DFT results

According to r²SCAN-D4//ωB97X-D3(BJ), the gas-phase protolysis Ti(CH3O)2Cl2 + CH3OH → Ti(CH3O)3Cl + HCl (remark: the same calculation in ωB97M-V missed its lab check on transition metals' reaction enthalpies) has a reaction enthalpy at 298 K of 14.6 kJ/mol.

At the DFT-r2SCAN level, an O atom (bonded to 2 In and 1 Zn at 1.98 to 2.24 Å) in amorphous In-Zn oxide (In:Zn = 2:1) (defect-free, quenched sample 3) (remark: such values missed their lab check; a learned potential made the glass) shows a quadrupole coupling C_Q of ¹⁷O of 2.93 MHz and a field-gradient asymmetry η of 0.82.